Computed values

- molybdenum niobium nitride MoNbN2 in P-6m2, neutral missing Nb atom (V_Nb), 36-atom cell: PBEsol (remark: doubtful) near-Fermi-level density of states (DOS, window half-width ≈ 0.4 eV) 0.442 states/eV per atom
- tin arsenide Sn4As3 in R-3m: PBE near-Fermi-level density of states (DOS, window half-width ≈ 0.4 eV) 0.350 states/eV per atom
- tantalum tungsten carbide TaWC2 in P4/mmm: PBEsol near-Fermi-level density of states (DOS, window half-width ≈ 0.4 eV) 0.391 states/eV per atom, highest zone-center phonon frequency of the computed cell 642.8 cm⁻¹
- Ta5NbN6 in Cm: r2SCAN+rVV10 (remark: doubtful) near-Fermi-level density of states (DOS, window half-width ≈ 0.4 eV) 0.100 states/eV per atom
- Fe-Co-Ni compound FeCo2Ni in R3m: PBE near-Fermi-level density of states (DOS, window half-width ≈ 0.4 eV) 1.129 states/eV per atom, spin polarization around the Fermi energy -54.82 %, maximum atom-resolved spin moment 2.443 μ_B
- Ag-Al compound AgAl3 in P4/mmm, under -1% of biaxial strain in the (001) plane: PBE near-Fermi-level density of states (DOS, window half-width ≈ 0.4 eV) 0.318 states/eV per atom
- cobalt boride CoB in Pnma, Ni-on-Co substitution (Ni_Co), 1 in 16: PBEsol near-Fermi-level density of states (DOS, window half-width ≈ 0.4 eV) 0.300 states/eV per atom
- B2 PdCu, Ag-on-Cu substitution (Ag_Cu), 1 in 16: PBEsol near-Fermi-level density of states (DOS, window half-width ≈ 0.4 eV) 0.649 states/eV per atom
- Ni-Cu-In compound Ni6CuIn5 in Pmm2, Pb-on-In substitution (Pb_In) (site 5 of 5), 20% Pb: PBEsol near-Fermi-level density of states (DOS, window half-width ≈ 0.4 eV) 0.500 states/eV per atom
- tungsten ruthenium iridium oxide WRu2IrO8 in Cmmm: PBE near-Fermi-level density of states (DOS, window half-width ≈ 0.4 eV) 0.611 states/eV per atom
- MnFe5Se6 in P-3m1: vdW-DF-C09 near-Fermi-level density of states (DOS, window half-width ≈ 0.4 eV) 1.072 states/eV per atom, spin polarization around the Fermi energy 0.43 %, maximum atom-resolved spin moment 2.717 μ_B
- double perovskite Ba2NaOsO6: PBE (remark: doubtful) near-Fermi-level density of states (DOS, window half-width ≈ 0.4 eV) 0.408 states/eV per atom, spin polarization around the Fermi energy 18.00 %, maximum atom-resolved spin moment 0.135 μ_B
- MnZn in Pm-3m, Ga substituting for Zn, 25% Ga: PBE near-Fermi-level density of states (DOS, window half-width ≈ 0.4 eV) 0.619 states/eV per atom, spin polarization around the Fermi energy -45.17 %, net spin magnetic moment per cell 10.27 μ_B, maximum atom-resolved spin moment 2.524 μ_B
- indium manganese iron oxide In2MnFeO6 in P-6m2, neutral missing In atom (V_In), 30-atom cell: PBE (remark: not the ground state) near-Fermi-level density of states (DOS, window half-width ≈ 0.4 eV) 0.235 states/eV per atom, spin polarization around the Fermi energy 5.67 %, net spin magnetic moment per cell 21.51 μ_B, maximum atom-resolved spin moment 2.851 μ_B
- pyrite-type CuS2, Se-on-S substitution (Se_S), 1 in 16: PBEsol near-Fermi-level density of states (DOS, window half-width ≈ 0.4 eV) 0.495 states/eV per atom
- vanadium boride V2B3 in Cmcm, C-on-B substitution (C_B) (site 3 of 3), 8.33% C: TPSS near-Fermi-level density of states (DOS, window half-width ≈ 0.4 eV) 0.424 states/eV per atom